bare MgO(100), one impact of a neutral 25 eV Ar atom, incident along the normal, on a line that passes 1.09 Å from O at the top and 1.11 Å from Mg at the top, slab at 0 K
functional: r²SCAN molecular dynamics
remark: not checked against measurements; one trajectory, not a mean
number of the slab's bonds left broken: 0.00

pristine TiN(100), one impact of a neutral 50 eV Ar atom, incident at 75° from the normal, on a line that passes 1.63 Å from N at the top and 1.45 Å from Ti 0.2 Å below the top, slab at 0 K
functional: r²SCAN molecular dynamics
remark: not checked against measurements; one trajectory, not a mean
number of the slab's bonds left broken: 0.00

tungsten (110) after deposition of 7.1 Cl per nm² onto the bare surface, one impact of a neutral 25 eV Ar atom, straight down the normal, aimed 1.48 Å off the Cl atom sitting 1.9 Å above the top and 0.57 Å off the W atom at the top, slab at 0 K
functional: r²SCAN molecular dynamics
remark: not checked against measurements; one trajectory, not a mean
number of the slab's bonds left broken (between the atoms that remain, after relaxing): 8
number of new bonds in the slab (between the atoms that remain, after relaxing): 7

p(2×2)-reconstructed Si(100) (initially bare, buckled dimers) after an uptake of 10.2 Cl atoms nm⁻², one impact of a neutral 50 eV Ar atom, impinging along the normal, 0.1 Å off the middle of the widest gap between top atoms, lateral distances 0.29 Å to Cl sitting 1.1 Å below the top and 0.60 Å to Si sitting 3.0 Å below the top, 0 K slab
functional: r²SCAN molecular dynamics
remark: not checked against measurements; the slab is thin for this impact; not converged with the k-mesh; one trajectory, not a mean
number of the slab's bonds left broken (between the atoms that remain, after relaxing): 8
number of new bonds in the slab (between the atoms that remain, after relaxing): 11

bare α-Al2O3(0001), one impact of a neutral 50 eV Ar atom, incident along the normal, aimed at a point 0.1 Å from the highest Al atom, on a line that passes 0.10 Å from Al at the top and 1.61 Å from O 0.1 Å below the top, slab at 0 K
functional: r²SCAN molecular dynamics
remark: not checked against measurements; one trajectory, not a mean
number of the slab's bonds left broken: 0.00

unsupported monolayer graphene, one impact of a neutral 50 eV Ar atom, 0 K slab, normal-incidence trajectory whose line lies 0.76 Å and 0.86 Å from two C atoms at the top
functional: r²SCAN molecular dynamics
remark: not checked against measurements; one trajectory, not a mean
number of the slab's bonds left broken (between the atoms that remain, after relaxing): 4
number of new bonds in the slab (between the atoms that remain, after relaxing): 3

isolated h-BN monolayer, one impact of a neutral 25 eV Ar atom, incident along the normal, on a line that passes 0.71 Å from B at the top and 0.73 Å from N at the top, slab at 0 K
functional: r²SCAN molecular dynamics
remark: not checked against measurements; one trajectory, not a mean
number of the slab's bonds left broken: 0.00